Hf2TaIr (P4/mmm) by r2SCAN → density of states within about 0.4 eV of the Fermi energy 0.789 states/eV per atom
ZrV4Ru5 (P4/mmm) by r2SCAN+rVV10 → density of states within about 0.4 eV of the Fermi energy 1.055 states/eV per atom
N7Zr8 (#12), O-for-N substitution (ON) (site 4 of 4), 1 in 14 by r2SCAN → a-axis lattice constant 11.24 Å, b lattice parameter 6.486 Å, length of lattice vector c 5.623 Å, avg. dopant–NN distance (6 neighbors) 2.321 Å, change in cell volume per atom -0.090 %
Sc5HfZn6, (010) film, about 14 Å thick ({110} on the underlying cubic axes) by r2SCAN → workfunction 3.9 eV
C2N2Ti5V3 (#8) by r2SCAN → a-axis lattice constant 6.939 Å, b lattice parameter 6.838 Å, length of lattice vector c 6.023 Å, ρ 5.162 g/cm3, avg. NN distance rNN 2.022 Å, lattice parameter β (conventional cell) 90.02 degrees
Ag3Au4Pd (#139) by PBEsol → density of states within about 0.2 eV of the Fermi energy 0.307 states/eV per atom, Voigt–Reuss–Hill shear modulus 36.06 GPa, E_VRH 100.5 GPa, elastic stiffness c11 184.4 GPa, elastic stiffness c12 140.0 GPa, elastic stiffness c13 144.5 GPa
Ga3RhY2, (10-10)-oriented slab, about 14 Å thick (on the ordered crystal's own axes), with In for the outermost Ga by r2SCAN → workfunction 3.2 eV
1T-TiS2 (P-3m1), Ru substituting for Ti, 1 in 9 by PET-OMat-S (machine-learned potential) (remark: doubtful: it includes the strain energy of another functional's geometry) → energy of substitution 3.2 eV